crystal  symmetry  system  functional  result
B3 beryllium selenide  -  +1.5% strain along [111], no Poisson relaxation  PET-OMAD-S+D3(BJ) (machine-learned potential)  strain energy per atom 1.875 meV per atom; uniaxial stress (tension positive) 2.456 GPa
hexagonal SiGe  P-6m2, #187  +1.2% biaxial strain parallel to (0001)  Tersoff (force field)  strain energy per atom 3.759 meV per atom; average in-plane stress (tensile positive) 2.317 GPa
cubic Ca<sub>3</sub>NSb  Pm-3m, #221  uniaxial strain ε = +0.8% along [001]  PET-OMAD-S (machine-learned potential)  strain energy per atom 0.533 meV per atom; uniaxial stress (tension positive) 0.959 GPa
trigonal CaZn<sub>2</sub>P<sub>2</sub>  P-3m1, #164  uniaxial strain ε = -2% along [0001]  PET-OMat-S (machine-learned potential)  strain energy per atom 2.739 meV per atom; uniaxial stress (tension positive) -2.204 GPa